monoclinic Cu3ScO6 (C2/m)
functional: r²SCAN+U+rVV10
volume: 10.9 Å³/atom

trigonal Ag2MgTe2 (P-3m1)
functional: r²SCAN+rVV10
volume: 24.8 Å³/atom

orthorhombic Mn3FeNiBi2 (Ima2)
functional: DFT (r2SCAN)
mean surface energy of the equilibrium shape: 0.65 J/m²
share of the equilibrium shape on its main form of face: 70 %
flatness of the equilibrium shape: 1.02
elongation of the equilibrium shape: 1.62
sphericity of the equilibrium shape: 0.84
formation energy of a 5 nm particle: 0.112 eV per atom

cubic NaCa4B3N6 (Im-3m)
functional: r²SCAN+rVV10
density: 2.67 g/cm³
energy above competing phases: -23 meV/atom
cohesive energy: 5.44 eV/atom

Sn3O2F2 (Pbcn)
functional: r²SCAN+rVV10
bulk modulus: 27 GPa

hexagonal Ca9Sb2(BO3)3As (P63/mmc)
functional: DFT (r2SCAN)
volume: 17.8 Å³/atom

SrNb4O8 (P63/mmc), (0001) surface
functional: DFT (r2SCAN)
surface energy: 0.75 J/m2

E-phase TiNiSi, slab: large
functional: DFT (r2SCAN)
adsorption energy of H by r2SCAN: -1.02 eV

ZrCu2Zn (Fm-3m), (210) surface
functional: DFT (r2SCAN)
surface energy: 2.00 J/m2

monoclinic AgVMoO5(TeO3) (P21/c)
functional: DFT (r2SCAN)
density: 4.56 g/cm³
cohesive energy: 4.87 eV/atom

Mo2GaC MAX phase (P63/mmc)
functional: DFT (r2SCAN)
shear modulus: 103 GPa
Young's modulus: 263 GPa

rhombohedral YSb3O6 (R-3)
functional: hybrid DFT (HSE06)
volume: 16.7 Å³/atom